formula & symmetry & system & theory & remark & result \\
\hline
Mg$_{2}$PdIn & P4/mmm & - & PET-OMAD-S (machine-learned potential) & - & Voigt–Reuss–Hill shear modulus 37.23 GPa; Hill-averaged Young's modulus 96.05 GPa; Poisson's ratio from the Hill-averaged bulk and shear moduli 0.290; longitudinal wave velocity of the polycrystalline aggregate 4.517 km s⁻¹; transverse elastic wave velocity in the polycrystal 2.457 km s⁻¹; Θ$_{D}$ (elastic) 310.4 K \\
MgZn$_{2}$S$_{3}$ & I$\bar{4}$m2 & point defect As$_{S}$ (next to 4 Zn), doped with 3.7% arsenic & r²SCAN & - & a 3.893 angstrom; unit-cell parameter c 16.39 angstrom; average distance from the dopant site to its 4 nearest neighbors 2.420 angstrom; atomic volume change ΔΩ/Ω$_{0}$ 0.643 % \\
MnFe$_{5}$Ni$_{4}$ & P4/mmm & - & MACE-MPA-0 (machine-learned potential) & - & E$_{form}$ -0.01 eV/atom \\
caesium nickel bromide & P6$_{3}$/mmc & neutral point defect V$_{Br}$, vs. pure elements, 30 atoms/cell & HSE & doubtful: it includes the strain energy of another functional's geometry & defect formation energy 2.29 eV \\
Hg$_{5}$ZnSeTe$_{5}$ & P1 & neutral point defect V$_{Hg}$ (site 2 of 5), vs. pure elements, 36 atoms/cell & PET-OMat-S (machine-learned potential) & - & defect formation energy 1.15 eV \\
MgY$_{6}$Ru$_{5}$ & C2/m & point defect Ag$_{Ru}$ (site 3 of 3), site fraction 1/10 & r²SCAN & - & a 8.497 angstrom; cell length b 14.64 angstrom; unit-cell parameter c 4.889 angstrom; average distance from the dopant site to its 8 nearest neighbors 3.037 angstrom; atomic volume change ΔΩ/Ω$_{0}$ 1.592 % \\
Zr$_{3}$Nb$_{2}$MoN$_{6}$ & P$\bar{6}$m2 & - & rev-vdW-DF2 & doubtful: it includes the strain energy of another functional's geometry & E$_{form}$ -1.48 eV/atom \\
Sr$_{5}$Sn$_{2}$ & C2/c & (001)-oriented surface, t$_{film}$ = 8.4 Å & HSE & - & calculated smallest direct gap 0.315 eV \\
Cd$_{2}$Zn$_{2}$S$_{3}$Se & Fmm2 & neutral point defect V$_{S}$ (site 2 of 2), vs. pure elements, 32 atoms/cell & r2SCAN+D3(BJ)-ATM & - & defect formation energy 3.25 eV \\
AgCoCl$_{3}$ & Cmc2$_{1}$ & - & r2SCAN+D3(BJ) & not the ground state & calculated energy gap 1.38 eV \\
MoNi$_{2}$ & - & (001) film, ~8 Å slab cut parallel to {0001} of the hexagonal parent structure, with Cu occupying the outermost Ni sites & DFT-LDA & - & work function φ 5.06 eV \\
AgSn$_{5}$Sb$_{4}$ & I4/mmm & - & r²SCAN & - & E$_{form}$ 0.09 eV/atom \\